Simulation summary

1. Ga2AgSc3 (space group P4/mmm, tetragonal): optPBE-vdW energy of formation -0.50 eV/atom